{"formula": "Ba2SrO3", "sg": "P-3m1", "xc": "DFT (PBEsol)", "electron effective mass m* [m_e]": 0.51}
{"formula": "PbHg2Zn2Se5", "sg": "I-4m2", "xc": "mBEEF", "electron effective mass m* [m_e]": 0.15}
{"formula": "SrZrSeO6", "sg": "P312", "xc": "r2SCAN meta-GGA", "electron effective mass m* [m_e]": 0.60}
{"formula": "LiSb3O4Br2", "sg": "Amm2", "xc": "PBEsol+D3", "electron effective mass m* [m_e]": 0.56}
{"formula": "Ba2La2O2Se2S", "sg": "C2/m", "xc": "DFT (PBEsol)", "electron effective mass m* [m_e]": 0.65}
{"formula": "CaHfN2", "sg": "I-42d", "xc": "HSE06 hybrid DFT", "electron effective mass m* [m_e]": 0.47}
{"formula": "Ba2FeH6", "sg": "Fm-3m", "xc": "DFT (PBEsol)", "remark": "doubtful", "electron effective mass m* [m_e]": 1.19}
{"formula": "In2SnTeO8", "sg": "Cmmm", "xc": "SCAN+rVV10", "electron effective mass m* [m_e]": 0.22}
{"formula": "TaRuAs", "sg": "F-43m", "xc": "r2SCAN+rVV10", "remark": "doubtful", "electron effective mass m* [m_e]": 0.31}
{"formula": "Zn3Sn2SiP6", "sg": "C2", "xc": "DFT (PBEsol)", "electron effective mass m* [m_e]": 0.18}
{"formula": "LiNbOsPb", "sg": "F-43m", "xc": "mBEEF", "electron effective mass m* [m_e]": 0.43}
{"formula": "RbIF2", "sg": "P6_3/mmc", "xc": "vdW-DF3-opt1", "electron effective mass m* [m_e]": 0.82}
{"formula": "ordered Mg0.25Cd0.5Zn0.25Se", "sg": "R3m", "xc": "DFT (PBEsol)", "electron effective mass m* [m_e]": 0.09}
{"formula": "ordered CdSe0.2Te0.8", "sg": "Imm2", "xc": "r2SCAN meta-GGA", "electron effective mass m* [m_e]": 0.09}
{"formula": "ordered CaAl1.5Ga0.5Te4", "sg": "Pm", "xc": "DFT (PBEsol)", "electron effective mass m* [m_e]": 0.28}
{"formula": "ordered Ba0.5Sr0.5TeO4", "sg": "R-3", "xc": "MS-PBEl", "electron effective mass m* [m_e]": 0.56}
{"formula": "AcLuTe3", "sg": "Cmcm", "xc": "r2SCAN meta-GGA", "electron effective mass m* [m_e]": 0.47}
{"formula": "AgZnAlTe3", "sg": "Cm", "xc": "TM", "electron effective mass m* [m_e]": 0.12}
{"formula": "ordered Mg0.5Cd0.25Zn0.25Se0.5S0.5", "sg": "Amm2", "xc": "OFR2", "electron effective mass m* [m_e]": 0.19}
{"formula": "SiTeS", "sg": "Ima2", "xc": "r2SCAN+D3(BJ)", "electron effective mass m* [m_e]": 0.53}
{"formula": "CsRbS", "sg": "F-43m", "xc": "DFT-LDA", "electron effective mass m* [m_e]": 0.33}
{"formula": "MgAu2SiSSe3", "sg": "Cm", "xc": "DFT-LDA", "remark": "doubtful: the gap is so narrow that the bands may be inverted", "electron effective mass m* [m_e]": 0.19}
{"formula": "Cs2NaAsBr5Cl", "sg": "I4mm", "xc": "r2SCAN meta-GGA", "electron effective mass m* [m_e]": 0.45}
{"formula": "SrInAs", "sg": "P3m1", "xc": "DFT-LDA", "electron effective mass m* [m_e]": 0.20}
{"formula": "Tl2H2TeSe", "sg": "P-1", "xc": "N12", "electron effective mass m* [m_e]": 0.20}
{"formula": "Mg3BiI3", "sg": "Pm", "xc": "DFT (PBEsol)", "electron effective mass m* [m_e]": 0.18}
{"formula": "SrInBi", "sg": "P3m1", "xc": "WC", "remark": "doubtful: the gap is so narrow that the bands may be inverted", "electron effective mass m* [m_e]": 0.32}
{"formula": "SnZnSeTe", "sg": "P6_3mc", "xc": "r2SCAN+rVV10", "electron effective mass m* [m_e]": 0.47}
{"formula": "RbBaSrO6I", "sg": "R3", "xc": "r2SCAN meta-GGA", "electron effective mass m* [m_e]": 0.56}
{"formula": "potassium azide (KN3)", "sg": "R-3m", "xc": "mBEEF", "electron effective mass m* [m_e]": 0.98}
{"formula": "Pb3Zr2SnO9", "sg": "P3m1", "xc": "DFT (PBEsol)", "electron effective mass m* [m_e]": 0.36}
{"formula": "CsAgCdO2", "sg": "C2/m", "xc": "WC", "electron effective mass m* [m_e]": 0.34}